Q: What does r2SCAN+rVV10 give for 1L-NbOCl2 in the NbOI2-type phase (at -2% strain along the halogen-bridged axis with the other axis held, relaxed from a polar start) (remark: not checked against measurements)?
A: The shortest Nb-O distance (Nb with 6 neighbors) is 1.82 Å, the longest Nb-O distance (Nb with 6 neighbors) is 2.05 Å, the shortest Nb-Cl distance (Nb with 6 neighbors) is 2.44 Å and the longest Nb-Cl distance (Nb with 6 neighbors) is 2.51 Å.